With r2SCAN, we obtain for Na3Sc2RuO6 [C2/m, no. 12] a shortest Ru–O distance of 2.12 Å, a shortest Sc–O distance of 2.12 Å and a shortest Na–O distance of 2.37 Å.
With r2SCAN, we obtain for Hf2Al3Ge3 [P-4m2, no. 115] a minimum Al–Al interatomic distance of 2.72 Å, a shortest Al–Ge distance of 2.72 Å and a shortest Hf–Ge distance of 2.73 Å.
Calculations on Cs3RbHg2Cl8 [P-3m1, no. 164] with r²SCAN+rVV10 yield a shortest Hg–Cl distance of 2.39 Å, a shortest Rb–Cl distance of 3.03 Å and a shortest Cs–Cl distance of 3.27 Å.
Calculations on WFe2Pt [I-4m2, no. 119] with r2SCAN yield a shortest Fe–Pt distance of 2.63 Å and a shortest W–Fe distance of 2.63 Å.